a-S-Ge-Te-Si (32 at.% Ge, 18.8 at.% Te and 11 at.% Si, balance S); r²SCAN+D3 (remark: a learned potential made the glass); computed gap without tail states: 1.56 eV
a-As-Te-Se (39.5 at.% Te and 19.5 at.% Se, balance As); DFT-HSE06 (remark: a learned potential made the glass); computed gap without tail states: 1.53 eV
a-Te-Ge-Se (35 at.% Ge and 22.1 at.% Se, balance Te); DFT-HSE06 (remark: a learned potential made the glass); computed gap without tail states: 1.41 eV
a-S-As-Ga-Ge (27 at.% As, 10 at.% Ga and 8 at.% Ge, balance S); r²SCAN+D3 (remark: a learned potential made the glass); computed gap without tail states: 1.98 eV
a-Te-As-Sb-Si (31 at.% As, 17 at.% Sb and 9 at.% Si, balance Te); r²SCAN+D3 (remark: a learned potential made the glass); computed gap without tail states: 1.13 eV
a-Te-Ge-As (25 at.% Ge and 16 at.% As, balance Te); DFT-HSE06 (remark: a learned potential made the glass); computed gap without tail states: 1.35 eV
a-Se-Ge (32 at.% Ge, balance Se); r²SCAN+D3 (remark: a learned potential made the glass); computed gap without tail states: 1.73 eV
a-As-S-Te (43 at.% S and 7 at.% Te, balance As); DFT-HSE06 (remark: a learned potential made the glass); computed gap without tail states: 2.25 eV